First-principles data

| Compound | Symmetry | Case | Functional | Density of states within about 0.4 eV of the Fermi level [states/eV per atom] | Energy relative to the unstrained cell [meV/atom] | Mean in-plane stress, positive in tension [GPa] |
|---|---|---|---|---|---|---|
| Mo₂S₈VW | Pmm2, orthorhombic | -2.25% biaxial strain in the (100) plane | GFN1-xTB (tight binding) | 0.432 | 6.793 | -3.086 |